Computed values

1. GaAl3BAs5 (No. 44): PET-MAD-S 1.6 (machine-learned potential) elastic Debye temperature 407.8 K
2. Zr4C3O (No. 65): HSE06 elastic Debye temperature 708.0 K
3. ordered PbS0.2Te0.8 (No. 12): PBEsol elastic Debye temperature 189.5 K
4. FrCrSe2 (R3m): PBEsol elastic Debye temperature 222.7 K
5. NiAuSn8Sb10 (No. 65): PBEsol elastic Debye temperature 188.0 K
6. H2HgNBr (Pmma): r2SCAN+D3(BJ) elastic Debye temperature 166.3 K
7. Ta5Au (No. 65): PBEsol elastic Debye temperature 250.6 K
8. Pd2Cu5 (No. 12): EAM (force field) elastic Debye temperature 252.6 K
9. BaSr5N3H3 (No. 157): r2SCAN elastic Debye temperature 280.1 K
10. InGa2BP4 (No. 38): r2SCAN elastic Debye temperature 439.5 K
11. GaAlNAs (No. 31): PET-MAD-S 1.6 (machine-learned potential) elastic Debye temperature 481.3 K
12. BaSrZrTaO6 (No. 216): MACE-MPA-0 (machine-learned potential) elastic Debye temperature 329.7 K
13. MgCdZnSe3 (No. 186): PBEsol elastic Debye temperature 217.2 K
14. LiTa3O8 (No. 14): SevenNet-0+D3(BJ) (machine-learned potential) elastic Debye temperature 392.3 K
15. CoRuP2 (No. 11): PBEsol elastic Debye temperature 539.8 K
16. PtCu3 (No. 69): r2SCAN elastic Debye temperature 304.2 K
17. ordered Mg0.25Cd0.75Te0.5Se0.5 (No. 35): HSE06 elastic Debye temperature 184.2 K
18. LiAgAlGaS4 (I-4): PET-OMAD-S+D3(BJ) (machine-learned potential) elastic Debye temperature 294.7 K
19. ScPdAu4 (No. 12): PBEsol elastic Debye temperature 226.1 K
20. La2GaSi5 (No. 38): PET-MAD-S 1.6 (machine-learned potential) elastic Debye temperature 352.3 K
21. FeRhS4 (P21/c): PBEsol elastic Debye temperature 598.6 K
22. IrFe4Ru4 (No. 139): PET-OMat-S (machine-learned potential) elastic Debye temperature 523.0 K
23. Ir3Rh2Cu2 (No. 44): PET-OMAD-S (machine-learned potential) elastic Debye temperature 398.4 K
24. Ag2ZnBr4 (No. 111): BLYP elastic Debye temperature 107.5 K
25. TaW3Mo4 (No. 10): r2SCAN elastic Debye temperature 400.1 K
26. Ru2Rh3Pt2 (No. 12): r2SCAN elastic Debye temperature 451.7 K
27. Ta2V2C3 (No. 12): PBEsol elastic Debye temperature 547.2 K
28. SiC3O8 (No. 5): SevenNet-0 (machine-learned potential) elastic Debye temperature 667.1 K
29. Ir2Sn3 (No. 15): PBEsol elastic Debye temperature 210.4 K
30. Cs4BeP2 (No. 166): PBEsol elastic Debye temperature 138.3 K
31. Sr3Pd2Ge4 (No. 12): PBEsol elastic Debye temperature 253.5 K
32. Ca3Mg2Ga4 (No. 12): PBEsol elastic Debye temperature 292.9 K